aqueous deprotonation with ligand loss [Zn(C3H3O4)(H2O)5]⁺ → [Zn(C3H2O4)(H2O)4] + H2O + H⁺, ligand, in any protonation state: malonate by ωB97M-V/SMD//B3LYP-D4 with 12 explicit outer waters plus a DLPNO-CCSD(T) correction found without them (remark: the same calculation in ωB97M-V/SMD missed its lab check; the method's mean absolute error on like measurements is 1.9 log units) => dissociation constant (pKa, 25 °C) -0.6
atomic Cl adsorbed on clean Si(100)-p(2×2) with buckled dimers, coverage of 0.85 nm⁻² by ωB97M-V//r2SCAN+rVV10 (remark: the same calculation in r2SCAN+rVV10 missed its lab check) => electronic adsorption energy ΔE_ads, exothermic negative -3.90 eV, E_ads (vs. ½ Cl2) -2.65 eV
an isolated pair of neutral V and Os atoms, lowest electronic state found, relative to the separate atoms by scalar-relativistic r2SCAN (remark: not checked against measurements) => two-body interaction energy at 0.3 Å separation 9726.2 eV, two-body interaction energy at 0.35 Å separation 6488.6 eV, two-body interaction energy at 0.4 Å separation 4422.4 eV, two-body interaction energy at 0.45 Å separation 3089.3 eV, two-body interaction energy at 0.5 Å separation 2217.5 eV, two-body interaction energy at 0.6 Å separation 1210.5 eV
interstitially incorporated Cu in amorphous Ru50Ti50, relaxed from the largest voids, site-averaged by DFT (r2SCAN) (remark: not checked against measurements; a learned potential made the glass; some hops don't start from their lowest state; the glass settled further at some sites) => transition-state solution energy for the easiest hop, relative to bulk copper 1.26 eV